First-principles data

Q: What does LDA give for Os₄Li₃Si₃ (C2/m)?
A: The calculated band gap is 0.00 eV.

Task: estimate the PBE result for Cu₂MnSnTe₄ (I4̄2m).
Answer: volume 30.1 Å³ per atom

Q: What does LDA give for HgGe₂SnTe₅ (P3m1) (remark: doubtful: it includes the strain energy of another functional's geometry)?
A: The formation energy is -0.07 eV per atom.

Task: estimate the HSE06 result for In4YAs3N8 (P3m1) (on the lattice of In4YSc3N8).
Answer: calculated band gap 0.00 eV

Task: estimate the PBE result for TiVO4 (Pc) (+2.25% biaxial strain in the (001) plane, other dimensions held).
Answer: density of states within about 0.4 eV of the Fermi level 0.322 states/eV per atom, spin polarisation near the Fermi level 90.25 %, largest spin moment on one atom 0.984 μB, energy relative to the unstrained cell 10.54 meV/atom and mean in-plane stress, positive in tension 7.110 GPa

Task: estimate the MACE-MPA-0 (machine-learned potential) result for AuAgMg₂ (P4/mmm) (remark: without LO-TO splitting).
Answer: highest zone-center phonon 234 cm⁻¹

Q: What does PBE give for Fe₆PtCo (P4/mmm) (biaxial ε_∥ = +1.5%, (110) plane)?
A: The density of states within about 0.2 eV of the Fermi level is 0.557 states/eV per atom, the spin polarisation near the Fermi level is -41.94 % and the largest spin moment on one atom is 2.833 μB.

Task: estimate the LDA result for CoNiGeSi (P21) (+2.4% uniaxial strain along [100]).
Answer: density of states within about 0.2 eV of the Fermi level 0.491 states/eV per atom

Task: estimate the r2SCAN result for Pb₅ZrCr₄O₁₅ (Cmm2).
Answer: largest spin moment on one atom 2.800 μB

Task: estimate the LDA result for LiInAuSn (F4̄3m).
Answer: density of states within about 0.2 eV of the Fermi level 0.438 states/eV per atom

Q: What does PET-OMat-S (machine-learned potential) give for AuNi3Sn4 (Pmma)?
A: The formation energy is -0.22 eV per atom.

Q: What does HSE06@PBE give for Cd₂ZnSSe₂ (Cm) (remark: doubtful: the k-mesh, or the interpolation on it, may be too coarse)?
A: The calculated band gap is 1.65 eV.